compound & symmetry & functional & degree of elongation of the equilibrium particle shape & Wulff shape flatness & Wulff-averaged surface energy [J/m²] & ΔE$_f$ (5 nm particle) [eV per atom] & particle sphericity from the Wulff construction \\
\hline
CeNiGa$_2$ & No. 65 & r²SCAN & 1.15 & 1.03 & 1.271 & -0.451 & 0.93 \\